ωB97X-D3(BJ) predicts that Sn(N(CH3)2)4(g) + HCOOH(g) → Sn(N(CH3)2)3(HCOO)(g) + HN(CH3)2(g) has a length of the new tin–oxygen bond in the first reaction product of 2.09 Å, a Mayer bond order between the newly bonded Sn and O atoms in the first product of 0.81, a Hirshfeld partial charge on the Sn atom of the first product of 0.69 e, a d(H–N) of the new bond in the second product of 1.01 Å and a Mayer bond index for the H-N bond formed in the second product of 0.98.